Computed values

Within r²SCAN, monoclinic Sr4GeN4 in No. 15 is found to have a specific heat at constant volume at 298 K of 0.397 J/(g K).
orthorhombic CrZn3N4 in No. 31 was studied in r²SCAN, where its specific heat at constant volume at 298 K equals 0.482 J/(g K).
Within r2SCAN+U, triclinic SnSc2FeO6 in No. 1 is found to have a specific heat at constant volume at 298 K of 0.535 J/(g K).
trigonal rubidium hexafluorozirconate in No. 164 was studied in r²SCAN, where its specific heat at constant volume at 298 K equals 0.529 J/(g K).
Within r2SCAN+rVV10, orthorhombic SnAu2BaS4 in No. 23 is found to have a specific heat at constant volume at 298 K of 0.238 J/(g K).
Within r2SCAN+U, monoclinic VMnLa2O6 in No. 14 is found to have a specific heat at constant volume at 298 K of 0.429 J/(g K).
triclinic MoBaF6 in No. 2 was studied in r2SCAN+U, where its specific heat at constant volume at 298 K equals 0.489 J/(g K).
Within r²SCAN, trigonal FeLaN2 in No. 152 is found to have a specific heat at constant volume at 298 K of 0.361 J/(g K).
Within r2SCAN+rVV10, orthorhombic GaBi3S6 in No. 36 is found to have a specific heat at constant volume at 298 K of 0.262 J/(g K).
Within r²SCAN, orthorhombic Sn2Ca5P6 in No. 55 is found to have a specific heat at constant volume at 298 K of 0.480 J/(g K).
tetragonal CoSr2N2 in No. 139 was studied in r²SCAN, where its specific heat at constant volume at 298 K equals 0.408 J/(g K).
Within r²SCAN, elpasolite (dipotassium sodium aluminum hexafluoride) is found to have a specific heat at constant volume at 298 K of 0.870 J/(g K).
tetragonal ferrous mercury thiocyanate in No. 82 was studied in r²SCAN, where its specific heat at constant volume at 298 K equals 0.533 J/(g K).
Within r²SCAN, rhombohedral Cr3AlZn2Se8 in No. 166 is found to have a specific heat at constant volume at 298 K of 0.344 J/(g K).
Within r²SCAN, HP-potassium triborate is found to have a specific heat at constant volume at 298 K of 0.789 J/(g K).
Ba2Sr2BiSbO in I4mm was studied in r2SCAN+rVV10, where its specific heat at constant volume at 298 K equals 0.212 J/(g K).
tetragonal Cr2AgYO8 in No. 82 was studied in r²SCAN, where its specific heat at constant volume at 298 K equals 0.518 J/(g K).
monoclinic Mn3Mg2O8 in No. 12 was studied in r2SCAN+U, where its specific heat at constant volume at 298 K equals 0.667 J/(g K).
Within r2SCAN+U+rVV10, triclinic nickel hexafluoroantimonate in No. 2 is found to have a specific heat at constant volume at 298 K of 0.565 J/(g K).
orthorhombic AgCaP in No. 62 was studied in r²SCAN, where its specific heat at constant volume at 298 K equals 0.393 J/(g K).
monoclinic GaSO4F in No. 15 was studied in r²SCAN, where its specific heat at constant volume at 298 K equals 0.624 J/(g K).
CaCrO4 in I41/amd was studied in r²SCAN, where its specific heat at constant volume at 298 K equals 0.698 J/(g K).
orthorhombic Sc2Cu2O5 in No. 33 was studied in r²SCAN, where its specific heat at constant volume at 298 K equals 0.592 J/(g K).
Within r2SCAN+rVV10, orthorhombic AlSr3P3 in No. 62 is found to have a specific heat at constant volume at 298 K of 0.421 J/(g K).